First-principles data

[RPBE on r2SCAN geometries] Mg on Nb's site in amorphous NbN, mean over sites (remark: not checked against measurements; a learned potential made the glass; only 2 sites gave a value; sites were chosen for an easy hop of the host's atom): energy gained on bringing a Nb vacancy from far away to a neighbouring site = 0.08 eV, barrier to jump into a neighbouring Nb vacancy = 0.74 eV, activation energy of the vacancy hop relative to that of Nb itself (difference in barriers minus vacancy binding) = -1.52 eV